DFT results

[AM05] TlGaSeTe (P4/mbm) (remark: doubtful: it includes the strain energy of another functional's geometry): energy per atom referenced to the Fmmm atomic arrangement = -3.017 meV/atom
[LDA] Ti4Si3Ge (Pmmm) (remark: doubtful: it includes the strain energy of another functional's geometry): energy per atom referenced to the Fmmm atomic arrangement = -2.285 meV/atom
[PBE] ordered Sc0.75In0.25N (Pmmm): energy per atom referenced to the Fmmm atomic arrangement = -2.042 meV/atom